DFT results

When the reaction Rh(C2H4)(Cp)* → Rh(C2H4)* + (Cp)* on Al/Rh-terminated RhAl(110) is calculated with optB88-vdW//rev-vdW-DF2 (remark: this method puts whole depositions too far uphill), the reaction energy (each species adsorbed separately) is 0.00 eV.
When the reaction cyclo[C(CH)CCCCHCH]* → cyclo[C(C)CCCCHCH]* + H* on Ru(10-15) is calculated with optB88-vdW//rev-vdW-DF2 (remark: not checked against measurements), the reaction energy (each species adsorbed separately) is 0.06 eV.
We ran optB88-vdW//rev-vdW-DF2 on the reaction SiH2I* → SiH2* + I* on Mo(321) (remark: not checked against measurements) and found that its reaction energy (each species adsorbed separately) is -1.94 eV.
When CCC* dissociation into C2* and C* on Ir(111) is calculated with optB88-vdW//rev-vdW-DF2 (remark: not checked against measurements), the reaction energy (each species adsorbed separately) is -0.38 eV.